DFT results

crystal  space group  system  theory  remark  result
Sr2FeSbO6  I4/m  -  DFT-HSE06  -  calculated band gap 3.47 eV
Sr2AgSbO6  P21/c  -  DFT-r2SCAN  -  electron density of states mass 9.7 m_e; effective density of conduction states at 300 K 7.6e+20 per cm³; distance to the next conduction band 0.00 eV; hole mass 2.9 m_e; hole density of states mass 3.2 m_e; effective density of valence states at 300 K 1.4e+20 per cm³
K3TlBr6  P21/c  -  r2SCAN+rVV10  -  formation energy -1.43 eV per atom
Ca2Cu3Ga  P63/mmc  -  DFT-r2SCAN  -  mean Bader charge (Ca) 1.30 e; mean Bader charge (Cu) -0.63 e; mean Bader charge (Ga) -0.71 e
CuPO4  C2/c  -  DFT-r2SCAN  -  nearest neighbours (P–O) 1.54 Å; nearest neighbours (Cu–O) 1.82 Å
Sr2Au2BiSb  P-6m2  121Sb Mössbauer parameters  r2SCAN+rVV10  -  isomer shift against InSb (Sb) 1.18 mm/s; quadrupole coupling (Sb) 11.29 mm/s; field gradient Vzz (Sb) -25.8 ×10²¹ V/m²; field gradient's asymmetry (Sb) 0.00
Mg6RhIr2  P-3m1  -  DFT-r2SCAN  -  mean Bader basin volume (Mg) 6.0 Å³; mean Bader basin volume (Rh) 26.2 Å³; mean Bader basin volume (Ir) 42.4 Å³
Zr2ZnSb3  P-4m2  -  DFT-r2SCAN  -  mean Bader charge (Zr) 1.44 e; mean Bader charge (Zn) -0.14 e; mean Bader charge (Sb) -0.91 e
La2Pt4Sn3Ge  P-4m2  -  DFT-r2SCAN  -  nearest neighbours (Pt–Ge) 2.61 Å; nearest neighbours (Pt–Sn) 2.61 Å; nearest neighbours (La–Sn) 3.44 Å
Hf6Pd7Ga16  Fm-3m  -  DFT-r2SCAN  metallic, and in good metals electrons carry most of the heat  bulk over shear modulus 2.61; longitudinal sound speed 4.47 km/s; transverse sound speed 2.25 km/s; mean sound speed 2.52 km/s; Debye temperature 296 K; minimum lattice thermal conductivity 0.78 W/(m K)
Ni9Zn2Ge  P4/mmm  -  DFT-r2SCAN  -  interband ε2 (3 eV) 9.0; interband ε2 (5 eV) 7.3
Sr2Pt3ZnAs4  P-4m2  -  DFT-r2SCAN  -  mean Bader charge (Sr) 1.44 e; mean Bader charge (Pt) -0.79 e; mean Bader charge (Zn) 0.48 e; mean Bader charge (As) -0.25 e